Computed values

gaseous Pt(PF3)3⁺, doublet, cation of: tris(trifluorophosphine)platinum
functional: ωB97X-D3(BJ)
shortest Pt–P bond length (central atom to ligand): 2.235 Å
max. central atom-ligand distance d(Pt-P): 2.282 Å
smallest angle subtended at platinum by two bonded phosphorus atoms: 98 degrees
largest P–Pt–P bond angle: 163 degrees

gaseous Pt(PF3)4⁻, doublet, anion of: tetrakis(trifluorophosphine)platinum
functional: ωB97X-D3(BJ)
shortest Pt–P bond length (central atom to ligand): 2.194 Å
max. central atom-ligand distance d(Pt-P): 2.382 Å
smallest angle subtended at platinum by two bonded phosphorus atoms: 104 degrees
largest P–Pt–P bond angle: 113 degrees